According to HSE06, rhombohedral RbCu₃Se₂ (No. 166) has a theoretical least direct gap of 1.39 eV. According to r2SCAN+rVV10, hexagonal KTaSe₂ (No. 194) has a theoretical least direct gap of 1.35 eV. According to HSE06, rhombohedral tin arsenide (No. 166) has a theoretical least direct gap of 0.36 eV, a density of 5.28 g/cm³ and an energy above competing phases of 27 meV/atom. According to r²SCAN, ZnInF3 (P63/mmc) has a theoretical least direct gap of 3.52 eV. Experiment gives MgSe (zinc blende, F-43m) a band gap of 4.05 eV (300 K). According to HSE06, wurtzite magnesium selenide has a theoretical least direct gap of 3.68 eV and a theoretical band gap with spin-orbit coupling of 3.56 eV. According to HSE06+D3, monoclinic B₆O₇N₅H₁₁ (No. 4) has a theoretical least direct gap of 6.39 eV, a density of 1.75 g/cm³ and an energy above competing phases of 71 meV/atom. According to HSE06, rhombohedral Li₇I₆Br (No. 146) has a theoretical least direct gap of 5.39 eV. According to HSE06, GaAl4As5 (I-4) has a theoretical least direct gap of 2.56 eV. According to HSE06, CaO2 (Immm) has a theoretical least direct gap of 4.63 eV. At the HSE06 level, triclinic Ti₅O₉(SO₄) (No. 2) shows a theoretical least direct gap of 4.30 eV, a density of 3.61 g/cm³ and an energy above competing phases of 71 meV/atom. At the HSE06 level, monoclinic K₂NaAgAl₄S₈ (No. 14) shows a theoretical least direct gap of 3.90 eV. According to HSE06, Cs4TiSiAs4 (I222) has a theoretical least direct gap of 1.38 eV. According to HSE06, cubic Fr₂Mg₂(SO₄)₃ (No. 198) has a theoretical least direct gap of 7.54 eV, a theoretical band gap with spin-orbit coupling of 7.51 eV, a density of 4.78 g/cm³ and an energy above competing phases of 0 meV/atom. At the HSE06 level, rhombohedral Pb₂FeOsO₆ (No. 146) shows a theoretical least direct gap of 2.17 eV, a density of 10.06 g/cm³ and an energy above competing phases of 36 meV/atom. At the HSE06 level, trigonal Rh₂WO₆ (No. 162) shows a theoretical least direct gap of 1.37 eV. According to HSE06, monoclinic Sr₂LuTaS₆ (No. 14) has a theoretical least direct gap of 1.37 eV, a density of 5.24 g/cm³ and an energy above competing phases of 44 meV/atom.